According to DFT-PBEsol, the ledge along [1-11] on the (110)-oriented surface of molybdenum disilicide (C11b structure, unreconstructed, one layer high, from the vicinal (4 3 -1) surface with terraces 13.7 Å wide, second lowest-energy edge termination in PBEsol at midway chemical potentials, whose least coordinated atom is Si with 5 neighbours, with 1 more Si atom per period than the crystal and its terraces would have, for the Si atom with 9 neighbours within 3.13 Å) has a displacement Δz from the ideal bulk site along the outward normal of the vicinal surface of 0.19 Å and a mean signed deviation of bond lengths from their bulk values of 1.7 %.